Computed values

crystal	space group	case	theory	remark	result
Ca<sub>2</sub>Pt<sub>2</sub>In	C2/c	(010) surface plane, 8.5 Å film	HISS	-	work function 3.36 eV
BaSrRhGe	R3m	-	r²SCAN	-	lattice constant a 4.339 Å; lattice constant c 25.92 Å
Ti<sub>4</sub>CoAl<sub>3</sub>	Cm	Pt<sub>Co</sub>, 1 in 5	r²SCAN	-	density of states within about 0.4 eV of the Fermi level 0.865 states/eV per atom
Ta<sub>3</sub>Nb<sub>4</sub>Fe	P4/mmm	V<sub>Fe</sub>[0], 32-atom cell	GGA-PBEsol	-	density of states within about 0.4 eV of the Fermi level 1.132 states/eV per atom; spin polarisation near the Fermi level -0.44 %; largest spin moment on one atom 1.177 μB
Hf<sub>2</sub>Zr<sub>3</sub>S<sub>7</sub>Se<sub>3</sub>	-	atomically thin sheet	TASK	-	electron affinity 4.78 eV
ordered Ge<sub>0.5625</sub>Si<sub>0.4375</sub>	Cm	V<sub>Ge</sub>[0] (site 3 of 9), 48-atom cell, Si-rich	PET-MAD-S 1.6 (machine-learned potential)	-	formation energy 3.06 eV
Ti<sub>2</sub>W<sub>3</sub>C<sub>2</sub>N<sub>3</sub>	P3m1	V<sub>N</sub>[0] (site 3 of 3), 40-atom cell	GGA-PBEsol	doubtful: the average over energy may be far from the value at the Fermi level itself, and can even change the other way	density of states within about 0.4 eV of the Fermi level 0.458 states/eV per atom
Co2Ge3O8	C2/m	(110) surface, 14.7 Å film	rigid-ion Morse (force field)	-	surface energy 1.58 J/m2